Simulation summary

| crystal | case | theory | remark | mean Born effective charge of Sm [e] | mean Born effective charge of Hf [e] | mean Born effective charge of O [e] |
|---|---|---|---|---|---|---|
| charge-compensated Sm-doped tetragonal HfO2 (P42/nmc) with Sm on 6.25% of cation sites and vacancies on 1.56% of O sites | stress-free, one quasi-random Hf30Sm2O63 cell | r2SCAN+rVV10 | the tetragonal cell is distorted, and is tetragonal only on average | 4.07 | 5.24 | -2.62 |